Computed values

Calculations on Be3HgMgZnTe6 (Cm) with HSEsol (remark: doubtful: it includes the strain energy of another functional's geometry) yield a ΔH_mix relative to Be3HgZn2Te6 (P3m1) and Be3HgMg2Te6 (P3m1) of 3.220 meV/atom.